DFT results

Task: estimate the transition-state theory on rev-vdW-DF2//r2SCAN+rVV10 result for HfCl4 adsorbed on a full inhibitor layer of acetylacetone (enol) (bound by Hacac + OH* → C5H7O2* + H2O; 3.3 per nm²) on a-HfO2 (6.7 OH/nm²) (1.19 nm² cell, gas at 10 Pa) (remark: not checked against measurements; one patch of a glass that a learned potential made; the adsorbed precursor has a lower state, perhaps behind a barrier; with estimated vibrations).
Answer: log10 of the equilibrium site occupancy (fraction of sites) by the intact molecule at 250 °C, neglecting reactions -9.7

Q: What does transition-state theory on optB88-vdW//r2SCAN+rVV10 give for H2 adsorbed on a full inhibitor layer of (dimethylamino)dimethyl(octyl)silane (bound by SiMe2(nOct)(NMe2) + H* → SiC10H23* + C2H7N; 2.7 per nm²) on a-Al2O3 (7.2 OH/nm²) (1.11 nm² cell, gas at 10 Pa) (remark: r2SCAN+rVV10 missed its lab check on layers' densities and losses; includes a surface proton's move; one patch of a glass that a learned potential made; the slab has a lower form)?
A: The log10 of the equilibrium site occupancy (fraction of sites) by the intact molecule at 250 °C, neglecting reactions is -8.2.

Q: What does transition-state theory on r2SCAN+rVV10 give for bis(diethylamino)silane adsorbed on a full inhibitor layer of aniline (bound by aniline → C6H6N* + ½ H2; 5.4 per nm²), less one molecule per cell, on Cu (111), bare (1.48 nm² cell, gas at 10 Pa) (remark: not checked against measurements; with estimated vibrations)?
A: The log10 of the equilibrium site occupancy (fraction of sites) by the intact molecule at 250 °C, neglecting reactions is -10.1.

Task: estimate the transition-state theory on optB88-vdW//r2SCAN+rVV10 result for H2 adsorbed on a full inhibitor layer of ethanol (bound by EtOH → C2H5O* + ½ H2; 5.4 per nm²) on Co (0001), bare (1.47 nm² cell, gas at 10 Pa) (remark: r2SCAN+rVV10 missed its lab check on layers' densities and losses; a bond of the adsorbed molecule is much longer than in the gas).
Answer: log10 of the equilibrium site occupancy (fraction of sites) by the intact molecule at 250 °C, neglecting reactions -11.3

Q: What does transition-state theory on HSE06-D3(BJ)//r2SCAN+rVV10 give for (1-ethyl-1,4-cyclohexadiene)(ethylbenzene)ruthenium adsorbed on SiO2(101) in the α-cristobalite phase functionalized with Si-H groups at 4.9 nm⁻² (1.63 nm² cell, gas at 10 Pa) (remark: not checked against measurements)?
A: The log10 of the equilibrium site occupancy (fraction of sites) by the intact molecule at 250 °C, neglecting reactions is -6.7.

Q: What does transition-state theory on rev-vdW-DF2//r2SCAN+rVV10 give for bis(ethylcyclopentadienyl)ruthenium adsorbed on a full inhibitor layer of 1,3-diisopropylimidazol-2-ylidene (bound by IiPr → C9H15N2* + ½ H2; 1.7 per nm²) on TiN(100) (clean surface) (1.78 nm² cell, gas at 10 Pa) (remark: not checked against measurements; with estimated vibrations)?
A: The log10 of the equilibrium site occupancy (fraction of sites) by the intact molecule at 250 °C, neglecting reactions is -7.3.

Task: estimate the transition-state theory on optB88-vdW//r2SCAN+rVV10 result for Mo(C6H6)2 adsorbed on distorted bare cubic TaN(100) surface (1.54 nm² cell, gas at 10 Pa) (remark: not checked against measurements; a lower, reacted state exists; a structure isn't fully relaxed; its electronic state is in doubt; the ideal slab's distortion is peculiar to this cell).
Answer: log10 of the equilibrium site occupancy (fraction of sites) by the intact molecule at 250 °C, neglecting reactions -3.5

Q: What does transition-state theory on optB88-vdW//r2SCAN+rVV10 give for H2 adsorbed on a full inhibitor layer of 1-hexyne (bound by BuCCH → C6H9* + ½ H2; 5.4 per nm²) on W (110), bare (1.48 nm² cell, gas at 10 Pa) (remark: r2SCAN+rVV10 missed its lab check on layers' densities and losses)?
A: The log10 of the equilibrium site occupancy (fraction of sites) by the intact molecule at 250 °C, neglecting reactions is -9.1.

Q: What does transition-state theory on optB88-vdW//r2SCAN+rVV10 give for MoCl5 adsorbed on a full inhibitor layer of acetic acid (bound by AcOH + OH* → C2H3O2* + H2O; 3.4 per nm²), less one molecule per cell, on W native oxide, modeled as a-WO3 with 4.1 OH/nm² (1.46 nm² cell, gas at 10 Pa) (remark: not checked against measurements; one patch of a glass that a learned potential made; with estimated vibrations)?
A: The log10 of the equilibrium site occupancy (fraction of sites) by the intact molecule at 400 °C, neglecting reactions is -5.3.

Task: estimate the transition-state theory on rev-vdW-DF2//r2SCAN+rVV10 result for tricarbonyl(trimethylenemethane)ruthenium adsorbed on a full inhibitor layer of 3-hexyne (bound by hexyne → C6H10*; 0.6 per nm²) on disordered RuO2 layer on Ru(0001), with 3.8 OH per nm² (a model of ruthenium's native oxide) (1.57 nm² cell, gas at 10 Pa) (remark: not checked against measurements; its electronic state is in doubt; one patch of a glass that a learned potential made; with estimated vibrations).
Answer: log10 of the equilibrium site occupancy (fraction of sites) by the intact molecule at 250 °C, neglecting reactions -7.0

Task: estimate the transition-state theory on rev-vdW-DF2//r2SCAN+rVV10 result for bis(cyclopentadienyl)dimethylhafnium adsorbed on a full inhibitor layer of bis(dimethylamino)dimethylsilane (bound by SiMe2(NMe2)2 → SiC6H17N2* + ½ H2; 1.9 per nm²), less one molecule per cell, on Ru (0001), bare (1.57 nm² cell, gas at 10 Pa) (remark: not checked against measurements; with estimated vibrations).
Answer: log10 of the equilibrium site occupancy (fraction of sites) by the intact molecule at 250 °C, neglecting reactions -2.4

Task: estimate the transition-state theory on r2SCAN+rVV10 result for H2 adsorbed on amorphous TiO2 with 4.1 OH per nm² plus the O-MoO2Br* groups left by O-H* + MoO2Br2 → O-MoO2Br* + HBr (1.46 nm² cell, gas at 10 Pa) (remark: not checked against measurements; one patch of a glass that a learned potential made; the precursor's own reaction is doubtful).
Answer: log10 of the equilibrium site occupancy (fraction of sites) by the intact molecule at 250 °C, neglecting reactions -7.3

Q: What does transition-state theory on rev-vdW-DF2//r2SCAN+rVV10 give for tetrakis(dimethylamido)hafnium adsorbed on a full inhibitor layer of butanethiol (bound by BuSH → C4H9S* + H*; 2.5 per nm²) on TiC(100) (clean surface) (1.21 nm² cell, gas at 10 Pa) (remark: not checked against measurements; with estimated vibrations)?
A: The log10 of the equilibrium site occupancy (fraction of sites) by the intact molecule at 250 °C, neglecting reactions is -8.2.

Task: estimate the transition-state theory on rev-vdW-DF2//r2SCAN+rVV10 result for MoO2Cl2 adsorbed on a full inhibitor layer of aniline (bound by aniline + OH* → C6H6N* + H2O; 3.6 per nm²) on wurtzite CoO(0001) with 5.7 bridging OH per nm² (a model of cobalt's native oxide) (1.40 nm² cell, gas at 10 Pa) (remark: not checked against measurements; this method nearly closes the oxide's gap; with estimated vibrations).
Answer: log10 of the equilibrium site occupancy (fraction of sites) by the intact molecule at 400 °C, neglecting reactions -0.3

Task: estimate the transition-state theory on HSE06-D3(BJ)//r2SCAN+rVV10 result for bis(ethylcyclopentadienyl)ruthenium adsorbed on a full inhibitor layer of (dimethylamino)trimethylsilane (bound by SiMe3(NMe2) + H* → SiC3H9* + C2H7N; 2.7 per nm²), less one molecule per cell, on amorphous MoO3 with 4.1 OH per nm² (a model of molybdenum's native oxide) (1.46 nm² cell, gas at 10 Pa) (remark: not checked against measurements; one patch of a glass that a learned potential made; with estimated vibrations).
Answer: log10 of the equilibrium site occupancy (fraction of sites) by the intact molecule at 250 °C, neglecting reactions -4.7

Task: estimate the transition-state theory on r2SCAN+rVV10 result for MoO2Cl2 adsorbed on a full inhibitor layer of (dimethylamino)trimethylsilane (bound by SiMe3(NMe2) → SiC5H14N* + ½ H2; 2.0 per nm²) on Rh (111), bare (0.99 nm² cell, gas at 10 Pa) (remark: not checked against measurements; r2SCAN+rVV10's magnetism here may be an artefact; with estimated vibrations).
Answer: log10 of the equilibrium site occupancy (fraction of sites) by the intact molecule at 400 °C, neglecting reactions 0.0